First-principles data

Calculations on the Nb4VIr5 (1 0 1) surface [P4/mmm] (slab thickness = 11.2 Å) with LDA (remark: doubtful: it includes the strain energy of another functional's geometry) yield a surface formation energy of 3.41 J m-2.
With PBEsol, we obtain for the (10-10) surface of CoAl6Ge2 [P-62m] (11.5 Å film) a surface formation energy of 0.92 J m-2.
With HSE06, we obtain for the Rb2HfCl6 (10-11) surface [R-3] (slab thickness = 11.6 Å) (remark: doubtful: it includes the strain energy of another functional's geometry) a surface formation energy of 0.05 J m-2.
With r2SCAN, we obtain for the (001) surface of Ag3TeS3 [P21/m] (8.1 Å film) a surface formation energy of 0.33 J m-2.